DFT results

An In atom (bonded to 6 O; 3.03 Å from the defect) at an O vacancy holding two H (charge 0; as two H on metals; the missing O was bonded to 1 In, 1 Ga and 2 Zn; nearest metals Ga at 1.8 Å, Zn at 2.0 Å, In at 2.2 Å, Zn at 2.3 Å and In at 3.6 Å) in amorphous InGaZnO4 (cooled at 270 K/ps) was studied in r²SCAN (remark: such values missed their lab check, which had only other elements; a learned potential made the glass), where its C_Q(¹¹⁵In) equals 164 MHz and its η_Q equals 0.26.